DFT results

With r2SCAN meta-GGA, we obtain for RbBrClF (P4mm, no. 99) a heat of formation of -1.5 eV per atom. Calculations on KAlH2F2 (Pc, no. 7) with r2SCAN+rVV10 yield a heat of formation of -2.0 eV per atom. When MgS (rock salt, Fm-3m) is measured, the formation enthalpy is -1.79 eV/atom. With r2SCAN+rVV10, we obtain for NiAs-type MgS (P6_3/mmc, no. 194) a heat of formation of -1.7 eV per atom. With GGA-PBEsol, we obtain for Hf3Mo3GeAs2 (P-62m, no. 189) a heat of formation of -0.7 eV per atom. With r2SCAN meta-GGA, we obtain for BaSmFe2O5 (P4/mmm, no. 123) a heat of formation of -2.6 eV per atom. With r2SCAN+rVV10, we obtain for Rb2SnBr4 (P4/mmm, no. 123) a heat of formation of -1.4 eV per atom. With r2SCAN+rVV10, we obtain for Li2(NH3)CN2 (P1) a heat of formation of -0.6 eV per atom. Calculations on AlBN2 (Pmc2_1, no. 26) with HSE06 hybrid DFT yield a heat of formation of -1.1 eV per atom.